- magnesite (MgCO3) [R-3c]: DFT-PBEsol lowest q = 0 optical phonon frequency ν_opt (minus sign if imaginary) 213.2 1/cm, average ε∞ 2.792, polarization-averaged long-wavelength refractive index 1.671, birefringence Δn (ne − no) -0.193 [lab value: refractive index 1.65 (magnesite, orientation-averaged, visible, relative to air), size of the birefringence 0.191 (magnesite, at 589 nm, uniaxial negative)]
- CuCoTi2 [P4/mmm]: EAM (force field) lowest q = 0 optical phonon frequency ν_opt (minus sign if imaginary) 170.3 1/cm
- CuAg2S2 [P21/c]: PET-OMAD-S (machine-learned potential) lowest q = 0 optical phonon frequency ν_opt (minus sign if imaginary) 17.33 1/cm
- PbIrBaO6 [P312]: SevenNet-l3i5 (machine-learned potential) lowest q = 0 optical phonon frequency ν_opt (minus sign if imaginary) 66.30 1/cm
- AlAg2NaF6 [Fm-3m]: PET-MAD-S 1.6 (machine-learned potential) lowest q = 0 optical phonon frequency ν_opt (minus sign if imaginary) -132.8 1/cm
- Pt4Zr3Ti [Pmmm]: EAM (force field) lowest q = 0 optical phonon frequency ν_opt (minus sign if imaginary) 23.38 1/cm
- C10H4N2S2 [P-1], at 2 GPa: r2SCAN+D3(BJ) lowest q = 0 optical phonon frequency ν_opt (minus sign if imaginary) 67.89 1/cm
- C18H8N4O2 [C2/m]: HSE06+D3(BJ) lowest q = 0 optical phonon frequency ν_opt (minus sign if imaginary) 46.87 1/cm
- AlW5N6 [P3m1]: DFT-PBEsol lowest q = 0 optical phonon frequency ν_opt (minus sign if imaginary) 38.12 1/cm
- MnPd8 [I4/mmm]: MACE-MPA-0 (machine-learned potential) lowest q = 0 optical phonon frequency ν_opt (minus sign if imaginary) 100.1 1/cm
- VFeRhPt [Pmmm]: MACE-MPA-0 (machine-learned potential) lowest q = 0 optical phonon frequency ν_opt (minus sign if imaginary) 114.5 1/cm
- AgRuW2 [P4/mmm]: DFT-PBEsol lowest q = 0 optical phonon frequency ν_opt (minus sign if imaginary) 98.75 1/cm
- Ga5InP3Sb3 [P3m1]: PET-OMat-S (machine-learned potential) lowest q = 0 optical phonon frequency ν_opt (minus sign if imaginary) 27.39 1/cm
- AuMgSb [F-43m], +2% biaxial strain parallel to (001): DFT-r2SCAN lowest q = 0 optical phonon frequency ν_opt (minus sign if imaginary) 113.6 1/cm
- GaPtIrFe [F-43m]: SevenNet-0 (machine-learned potential) lowest q = 0 optical phonon frequency ν_opt (minus sign if imaginary) 22.23 1/cm
- Fe3PtNi4 [Pmmm]: EAM (force field) lowest q = 0 optical phonon frequency ν_opt (minus sign if imaginary) 65.84 1/cm
- KInF3 [R-3]: SevenNet-l3i5 (machine-learned potential) lowest q = 0 optical phonon frequency ν_opt (minus sign if imaginary) 54.54 1/cm
- CS2 [P42/mnm], at 6 GPa: DFT (LDA) lowest q = 0 optical phonon frequency ν_opt (minus sign if imaginary) 97.94 1/cm
- Mo2WS5Te [P3m1]: r2SCAN+D3(BJ) lowest q = 0 optical phonon frequency ν_opt (minus sign if imaginary) 22.82 1/cm
- SnAu3 [Pmmn]: DFT-HSE06 lowest q = 0 optical phonon frequency ν_opt (minus sign if imaginary) 28.22 1/cm
- MnIrCoSn [F-43m]: DFT-HSE06 lowest q = 0 optical phonon frequency ν_opt (minus sign if imaginary) 156.1 1/cm
- NiV2MoO6 [R3]: MACE-MPA-0 (machine-learned potential) (remark: not the ground state; doubtful: it relaxed to a cell whose proportions differ from the given one's by over 8%) lowest q = 0 optical phonon frequency ν_opt (minus sign if imaginary) 88.36 1/cm
- Cd3SeTe2 [I4/mmm]: DFT-PBEsol lowest q = 0 optical phonon frequency ν_opt (minus sign if imaginary) 23.31 1/cm
- NbZr8 [I4/mmm]: MACE-MPA-0 (machine-learned potential) lowest q = 0 optical phonon frequency ν_opt (minus sign if imaginary) -50.52 1/cm
- NbTaTi2O8 [C222]: MACE-MPA-0 (machine-learned potential) lowest q = 0 optical phonon frequency ν_opt (minus sign if imaginary) 43.73 1/cm
- AlCoRuZr [F-43m]: MACE-MPA-0 (machine-learned potential) lowest q = 0 optical phonon frequency ν_opt (minus sign if imaginary) 204.7 1/cm
- Bi2CuO6 [C2]: MACE-MPA-0 (machine-learned potential) lowest q = 0 optical phonon frequency ν_opt (minus sign if imaginary) 76.02 1/cm
- Fe3Co4Pd [Pm]: EAM (force field) lowest q = 0 optical phonon frequency ν_opt (minus sign if imaginary) 77.24 1/cm
- Co2PtPd [P4/nmm]: DFT-r2SCAN lowest q = 0 optical phonon frequency ν_opt (minus sign if imaginary) 57.72 1/cm
- Zr3Sr2O8 [C2/m]: MACE-MPA-0 (machine-learned potential) lowest q = 0 optical phonon frequency ν_opt (minus sign if imaginary) 88.21 1/cm
- C2Sb2O6S2 [C2/c], at 6 GPa: r2SCAN+D3(BJ) lowest q = 0 optical phonon frequency ν_opt (minus sign if imaginary) -60.55 1/cm
- Cd5BeSe4Te2 [P3m1]: DFT-PBEsol lowest q = 0 optical phonon frequency ν_opt (minus sign if imaginary) 16.04 1/cm